First-principles data

compound, symmetry, system, functional, remark, result
Ir, Fm-3m, "open step along [11-2] on the (111) surface, unreconstructed, one layer high", RPBE on rescaled PBEsol geometries, the same calculation in r2SCAN+rVV10 missed its lab check, step-edge energy per unit length normalised by that of the close-packed B-type edge (triangular microfacet) 1.30; E_step per unit length (extrapolated to L → ∞ from terrace widths L = 5.4–13.6 Å) 237.9 meV/Å
TiN, Fm-3m, "step edge parallel to [011] between (100) terraces, single-layer height, without reconstruction", r2SCAN+rVV10 on rescaled PBEsol geometries, this method missed its lab check, step energy anisotropy β(this step)/β(step ∥ [010]) 1.13; E_step per unit length (extrapolated to L → ∞ from terrace widths L = 4.5–13.4 Å) 271.3 meV/Å
AlNi, Pm-3m, "surface step running in the [011] direction on the (100) facet with aluminum termination, single-layer height, without reconstruction", r2SCAN+rVV10 on rescaled PBEsol geometries, "this method missed its lab check; not converged with the slab's thickness or the k-mesh; sensitive to numerical error, as the lowest step costs so little", step energy anisotropy β(this step)/β(step ∥ [010]) 6.16
Cu, Fm-3m, "densely packed, square-faceted A step on the (111) facet, single-layer height, without reconstruction", RPBE on rescaled PBEsol geometries, the same calculation in r2SCAN+rVV10 missed its lab check, step-edge energy per unit length normalised by that of the close-packed B-type edge (triangular microfacet) 1.09; E_step per unit length (extrapolated to L → ∞ from terrace widths L = 5.8–12.4 Å) 90.4 meV/Å
W, Im-3m, "step edge parallel to [001] between (110) terraces, single-layer height, without reconstruction", r2SCAN+rVV10 on rescaled PBEsol geometries, this method missed its lab check, step energy anisotropy β(this step)/β(step ∥ [1-11]) 1.46; E_step per unit length (extrapolated to L → ∞ from terrace widths L = 4.5–13.4 Å) 324.9 meV/Å
Rh, Fm-3m, "step edge parallel to [010] between (100) terraces, single-layer height, without reconstruction", LDA on rescaled PBEsol geometries, the same calculation in r2SCAN+rVV10 missed its lab check, step energy anisotropy β(this step)/β(step ∥ [011]) 1.45; E_step per unit length (extrapolated to L → ∞ from terrace widths L = 5.7–13.2 Å) 132.5 meV/Å